crystal, symmetry, theory, electronic permittivity in HSE06
wolframite-type ScTaO4, P2/c, "HSE06, on the structure from r2SCAN", 4.32